Simulation summary

crystal; symmetry; theory; shear modulus of elasticity [GPa]; Young modulus [GPa]; measured
Bi2Zr; I4/mmm, no. 139; r²SCAN+rVV10; 49; 122; -
BiO6SbSn; P312, no. 149; r2SCAN meta-GGA; 66; 172; -
ScTaGe; I4/mmm; r2SCAN meta-GGA; 48; 128; -
LaNiO6RuSr; Pc, no. 7; r²SCAN+U; 71; 186; -
Au2HfIn; Fm-3m; r2SCAN meta-GGA; 27; 77; -
Lu3Pt2Ga9; Immm; r2SCAN meta-GGA; 57; 144; -
barium monoferrite (BaFe2O4); Cmc21, no. 36; r²SCAN+U; 32; 85; -
B5Lu3O12; Pmna, no. 53; r2SCAN meta-GGA; 124; 310; -
Sc7Rh2Se2; Imm2; r2SCAN meta-GGA; 41; 106; -
ordered RuSe0.5S1.5; P21, no. 4; r²SCAN+rVV10; 124; 302; -
B4Mo3; Immm, no. 71; r2SCAN meta-GGA; 192; 480; -
AlCuHg2Te4; I-42m, no. 121; r²SCAN+rVV10; 18; 48; -
La3RhSn; Pnma; r2SCAN meta-GGA; 11; 32; -
CGa3N3Si; Pm, no. 6; r2SCAN meta-GGA; 115; 287; -
CaTe3Y2; P-3m1, no. 164; r²SCAN+rVV10; 25; 65; -
BaPdBi; P-6m2; r2SCAN meta-GGA; 17; 45; -
B4ScTi; P6/mmm, no. 191; r²SCAN+rVV10; 242; 536; -
CaMg2N4U; I4/mmm, no. 139; r2SCAN meta-GGA; 98; 242; -
Sb4Sc5Se; Immm, no. 71; r²SCAN+rVV10; 46; 114; -
Bi2FeTe4; Pnma, no. 62; r2SCAN meta-GGA; 13; 34; -
CsPO2N2H4; P43212; r2SCAN meta-GGA; 12; 31; -
Ca3Ge4Pd4; Immm, no. 71; r2SCAN meta-GGA; 31; 82; -
CoNiSi4; R-3m, no. 166; r2SCAN meta-GGA; 89; 230; -
B4TaV; P6/mmm, no. 191; r2SCAN meta-GGA; 226; 533; -
sulvanite copper niobium selenide; P-43m, no. 215; r²SCAN+rVV10; 26; 65; -
HgPd2Te3; P-3m1, no. 164; DFT (PBEsol); 20; 54; -
Rh3SbSr2; R-3m, no. 166; r2SCAN meta-GGA; 43; 114; -
GaOSc3; Pm-3m, no. 221; r2SCAN meta-GGA; 74; 182; -
indium phosphide (InP); -; r2SCAN meta-GGA; 34; 88; shear modulus = 36.5 GPa (zincblende, isotropic polycrystal average), Young's modulus = 86 GPa
B6CaW2; Immm, no. 71; DFT (PBEsol); 163; 397; -
Al3Ge2IrY3; P-62m, no. 189; r2SCAN meta-GGA; 75; 180; -
B4CeFe3O12; R32, no. 155; r²SCAN+U; 57; 154; -